DFT results

tetragonal LaPdIn$_2$Si (I4mm, #107) by MVS => density of electronic states g(E) within roughly 0.2 eV on either side of the Fermi level 0.271 states/eV per atom
tetragonal TiCo$_4$Al$_3$ (I4/mmm, #139), at p = 9 GPa by r²SCAN => density of electronic states g(E) within roughly 0.2 eV on either side of the Fermi level 0.461 states/eV per atom, spin polarization near E$_F$ 72.59 %, largest atomic spin magnetic moment 0.479 μ_B